Nb2Se5 (niobium selenide) [C2/c, no. 15] | MACE-MPA-0 (machine-learned potential) | bulk modulus B: 18 GPa
Ca2Pd3Si [R-3m] | HSE06 hybrid DFT | bulk modulus B: 97 GPa
Hf3PtAl3Si2 (hafnium platinum aluminum silicide) [P-62m, no. 189] | MACE-MPA-0 (machine-learned potential) | bulk modulus B: 156 GPa
Ca8SSeTe6 [Pmm2, no. 25] | PET-MAD-S 1.6 (machine-learned potential) | bulk modulus B: 33 GPa
MgWCl6 [R-3] | MACE-MPA-0 (machine-learned potential) | bulk modulus B: 20 GPa
BaZn2Sn [R-3m] | DFT (PBEsol) | bulk modulus B: 39 GPa
Ni-Cu-Al compound Ni2CuAl [P4/mmm, no. 123] | DFT (PBEsol) | bulk modulus B: 189 GPa
CrCu3Se2Te2 [Cmm2, no. 35] | MACE-MPA-0 (machine-learned potential) | bulk modulus B: 24 GPa
Hf2Mo2C3N [Pmmm] | DFT (PBEsol) | bulk modulus B: 271 GPa
InAl2As3 (indium aluminum arsenide) [Imm2, no. 44] | PET-OMAD-S (machine-learned potential) | bulk modulus B: 62 GPa
Ti5NbN6 (titanium niobium nitride) [P-3m1, no. 164] | SevenNet-l3i5 (machine-learned potential) | bulk modulus B: 283 GPa
Al3Ga2N4P [Imm2, no. 44] | PET-OMat-S (machine-learned potential) | bulk modulus B: 145 GPa
Nb2WB6 [R-3m] | PET-MAD-S 1.6 (machine-learned potential) | bulk modulus B: 217 GPa
Ca-Ti-Pt-Al compound CaTiPt2Al [I-4m2, no. 119] | HISS | bulk modulus B: 118 GPa
Mg-Sc-Pt-Au compound MgScPtAu [F-43m, no. 216] | DFT (PBEsol) | bulk modulus B: 124 GPa
AsNaS2 [Cc, no. 9] | PET-OMat-S (machine-learned potential) | bulk modulus B: 16 GPa
Zn7Se5Te2 [R3m] | DFT (PBEsol) | bulk modulus B: 60 GPa
Cs2LiRhBr6 (cesium lithium rhodium bromide) [P-3m1, no. 164] | PET-OMAD-S (machine-learned potential) | bulk modulus B: 11 GPa
Be3Cd5Se4Te4 [R3m, no. 160] | MACE-MPA-0 (machine-learned potential) | bulk modulus B: 46 GPa
Sc-Zn-Ga-Al compound ScZnGaAl [Pmmm, no. 47] | HSE06 hybrid DFT | bulk modulus B: 86 GPa
AgClO2Sr2 [R-3m, no. 166] | DFT (PBEsol) | bulk modulus B: 55 GPa
O11Sc2Si4 [P-1, no. 2] | rVV10 | bulk modulus B: 66 GPa
BaAuSn [P-6m2] | DFT (PBEsol) (remark: doubtful: it relaxed to a cell whose proportions differ from the given one's by over 8%) | bulk modulus B: 42 GPa
SrRuRhP2 (strontium ruthenium rhodium phosphide) [I-4m2, no. 119] | DFT (PBEsol) | bulk modulus B: 96 GPa
LiTcF6 [Fm-3m] | DFT (PBEsol) | bulk modulus B: 33 GPa
Pd-In compound Pd5In [R32, no. 155] | PET-OMat-S (machine-learned potential) | bulk modulus B: 145 GPa
KSrBiI6 [P312] | MACE-MPA-0 (machine-learned potential) | bulk modulus B: 8 GPa
Ge9Si5 [R3m] | PET-OMAD-S (machine-learned potential) | bulk modulus B: 72 GPa
Br6CsLiTe [P312, no. 149] | PET-OMAD-S (machine-learned potential) | bulk modulus B: 11 GPa
Y2Ga3N5 [Imm2] | DFT (PBEsol) | bulk modulus B: 145 GPa
Br6CsGeSb [P312, no. 149] | DFT (PBEsol) | bulk modulus B: 12 GPa
Be4Cd3S6Se [R3m, no. 160] | DFT (PBEsol) | bulk modulus B: 72 GPa